First-principles data

We ran r2SCAN on PtCu3 [Pm-3m] (at 3 GPa) and found that its cell parameter a is 3.665 angstrom, its volumetric mass density is 13.01 g/cm³, its average nearest-neighbor distance ⟨d_NN⟩ is 2.592 angstrom and its ⟨d_NN⟩ (Pt site, 12-fold coordination) is 2.592 angstrom. Measurements on PtCu3 (ordered Cu3Au type, Pm-3m) at ambient pressure find a = 3.682 Å.